With r²SCAN+rVV10, we obtain for orthorhombic KCu2TaS4 (#40) a maximum eigenvalue of the hole effective-mass tensor of 5.24 m₀, a splitting between the top two valence bands at the VBM of 0.62 eV, a closest approach in energy of the next band to the lowest conduction band in the vicinity of the CBM of 0.00 eV and a minimum splitting between the top two valence bands near the VBM of 0.05 eV.
Calculations on Cr4NbN5 (P-6m2) with r²SCAN yield a maximum eigenvalue of the hole effective-mass tensor of 7.81 m₀, a splitting between the top two valence bands at the VBM of 0.83 eV, a closest approach in energy of the next band to the lowest conduction band in the vicinity of the CBM of 0.03 eV and a minimum splitting between the top two valence bands near the VBM of 0.63 eV.
With r²SCAN, we obtain for monoclinic LiGaSi2N4 (#7) a maximum eigenvalue of the hole effective-mass tensor of 4.20 m₀, a splitting between the top two valence bands at the VBM of 0.01 eV, a closest approach in energy of the next band to the lowest conduction band in the vicinity of the CBM of 1.29 eV, a minimum splitting between the top two valence bands near the VBM of 0.00 eV, an energy separation between the CBM and the opposite-spin conduction band edge of 0.00 eV and an energy separation between the VBM and the opposite-spin valence band edge of 0.00 eV.
Calculations on PtGeSe (Pca21) with r²SCAN yield a maximum eigenvalue of the hole effective-mass tensor of 0.60 m₀, a splitting between the top two valence bands at the VBM of 0.60 eV, a closest approach in energy of the next band to the lowest conduction band in the vicinity of the CBM of 0.27 eV, a minimum splitting between the top two valence bands near the VBM of 0.14 eV and an average effective mass of the heavier carrier of 0.34 m₀.
With r²SCAN+rVV10, we obtain for rhombohedral Pb4MnSe5 (#166) a maximum eigenvalue of the hole effective-mass tensor of 0.20 m₀, a hole density-of-states effective mass of 0.16 m₀, a splitting between the top two valence bands at the VBM of 1.13 eV and a minimum splitting between the top two valence bands near the VBM of 0.81 eV.
Calculations on orthorhombic ZnInPS (#31) with a calculation of effective masses (r²SCAN on HSE06's structure, without spin-orbit coupling) (remark: or more) yield a maximum eigenvalue of the hole effective-mass tensor of 50 m₀.
Calculations on CaNH (R3m) with r²SCAN+rVV10 yield a maximum eigenvalue of the hole effective-mass tensor of 0.92 m₀, a splitting between the top two valence bands at the VBM of 0.00 eV, a closest approach in energy of the next band to the lowest conduction band in the vicinity of the CBM of 4.34 eV, a minimum splitting between the top two valence bands near the VBM of 0.00 eV, an energy separation between the CBM and the opposite-spin conduction band edge of 0.00 eV and an energy separation between the VBM and the opposite-spin valence band edge of 0.00 eV.
Calculations on orthorhombic ZrGeTe3Se (#31) with r²SCAN+rVV10 yield a maximum eigenvalue of the hole effective-mass tensor of 1.41 m₀, a splitting between the top two valence bands at the VBM of 0.06 eV, a closest approach in energy of the next band to the lowest conduction band in the vicinity of the CBM of 0.00 eV, a minimum splitting between the top two valence bands near the VBM of 0.00 eV, an energy separation between the CBM and the opposite-spin conduction band edge of 0.00 eV and an energy separation between the VBM and the opposite-spin valence band edge of 0.00 eV.